formula & case & method & remark & E_rel (rutile reference) [meV per formula unit] \\
\hline
Ti-site co-substituted α-PbO2-type TiO2 (1 Ga + 1 Sb, 16-f.u. cell) & lowest-energy config. found, stress σ = 0 & DFT-PBEsol & the same calculation in r2SCAN+rVV10 missed its lab check; these methods wrongly put other TiO2 phases below rutile; the α-PbO2-type cell's phonons weren't tested & -11.1 \\
anatase TiO2 with 1 La for Ti and 1 V for Ti in 16 formula units & lowest arrangement found, stress-free & DFT (LDA) & the same calculation in r2SCAN+rVV10 missed its lab check; the rutile cell is partly reconstructed; the rutile cell can't hold a distortion that may lower it; these methods wrongly put other TiO2 phases below rutile & -30.3 \\